Calculated properties

* c-Si, Cu_i center, charge +1: r²SCAN (remark: such values missed their lab check; one k-point can split like atoms by about 0.3 eV; the frozen core may make Si's shifts 10 to 20% too large) initial-state Si 2p core-level shift (CLS) in binding energy vs. pristine bulk, mean over 4 atoms 2.4 Å from the defect centre 0.55 eV, initial-state Si 2p core-level shift (CLS) in binding energy vs. pristine bulk, mean over 3 atoms 2.7 Å from the defect centre 0.49 eV, initial-state Si 2p core-level shift (CLS) in binding energy vs. pristine bulk, mean over 3 atoms 2.8 Å from the defect centre 0.48 eV, initial-state Si 2p core-level shift (CLS) in binding energy vs. pristine bulk, mean over 5 atoms 4.5 Å from the defect centre 0.27 eV